{"compound": "PdNiMg2", "space_group": "Fm-3m", "method": "HSE06 hybrid DFT", "remark": "doubtful: it includes the strain energy of another functional's geometry", "formation energy [eV/atom]": -0.51}
{"compound": "As2S5", "space_group": "Fdd2", "method": "r2SCAN0", "calculated smallest direct gap [eV]": 4.126}
{"compound": "ZnCdSSe", "space_group": "Cm", "method": "r2SCAN meta-GGA", "lowest optical phonon at the zone centre (negative if imaginary) [cm⁻¹]": 41.28, "mean electronic relative permittivity": 5.885, "long-wavelength refractive index (mean over directions)": 2.426}
{"compound": "CrWV4", "space_group": "P4/mmm", "method": "SevenNet-l3i5 (machine-learned potential)", "volume [Å³/atom]": 13.4}
{"compound": "A15 W", "system": "+2.4% biaxial strain in the (110) plane", "method": "EAM (force field)", "lowest optical phonon at the zone centre (negative if imaginary) [cm⁻¹]": 89.52}
{"compound": "SnLi2SSe2", "space_group": "Imm2", "method": "PET-OMat-S (machine-learned potential)", "shear modulus (Hill average) [GPa]": 13.34, "Young's modulus (Hill average) [GPa]": 34.64, "Poisson's ratio (Hill average)": 0.298, "longitudinal speed of sound in a polycrystal [km/s]": 3.594, "transverse speed of sound in a polycrystal [km/s]": 1.928, "elastic Debye temperature [K]": 219.6}
{"compound": "ordered In0.75Al0.25P0.25As0.75", "space_group": "Pmm2", "system": "at 4 GPa", "method": "WC", "calculated smallest direct gap [eV]": 0.464}
{"compound": "ordered Rb0.5K0.5BrF", "space_group": "Cmcm", "method": "r2SCAN meta-GGA", "remark": "without LO-TO splitting", "highest zone-center phonon [cm-1]": 295}